r2SCAN predicts that Ga(Sb) in InPd2Sb in P-6m2, hexagonal (1 in 8) has a lattice constant a of 4.078 Å, a lattice constant c of 5.561 Å, a mean distance from the doped site to its 6 nearest neighbours of 2.664 Å and a change in volume per atom of -1.004 %.

HSE06 predicts that Sn2CaTe3 in P-3m1, trigonal has a lattice constant a of 4.513 Å, a lattice constant c of 11.11 Å, a density of 5.597 g/cm³, a mean distance to the nearest neighbour of 3.191 Å and a shortest distance between two atoms of 3.184 Å.

HSE06 gives La3Sr3Na3O2F16 in P1, triclinic (middle pair) a lattice constant a of 7.322 Å, a lattice constant b of 7.386 Å, a lattice constant c of 7.337 Å and a shortest distance between the two O atoms of 3.681 Å.

r2SCAN gives Sr(La) in Ga5PdLa in P4/mmm, tetragonal (1 in 4) a lattice constant a of 4.453 Å, a lattice constant c of 7.014 Å, a mean distance from the doped site to its 14 nearest neighbours of 3.170 Å and a change in volume per atom of 0.166 %.

r2SCAN gives Mg(Al) in aluminum (Al) in I4/mmm, tetragonal (1 in 36) a lattice constant a of 2.822 Å, a lattice constant c of 4.035 Å, a mean distance from the doped site to its 12 nearest neighbours of 2.861 Å and a change in volume per atom of 0.929 %.

r2SCAN predicts that CuIrTi4 in P4/mmm, tetragonal has a lattice constant a of 3.012 Å, a lattice constant c of 10.14 Å, a density of 8.070 g/cm³, a mean distance to the nearest neighbour of 2.685 Å and a shortest distance between two atoms of 2.675 Å.

r2SCAN gives La(Sc) in delafossite CuScO2 in R-3m, rhombohedral (1 in 13) a lattice constant a of 3.265 Å, a lattice constant c of 17.01 Å, a mean distance from the doped site to its 6 nearest neighbours of 2.376 Å and a change in volume per atom of 2.986 %.

PBEsol predicts that Zn(Na) in sodium yttrium pyrophosphate (NaYP2O7) in P21, monoclinic (1 in 4) has a lattice constant a of 7.101 Å, a lattice constant b of 5.346 Å, a lattice constant c of 8.704 Å, a mean distance from the doped site to its 6 nearest neighbours of 2.599 Å and a change in volume per atom of 0.373 %.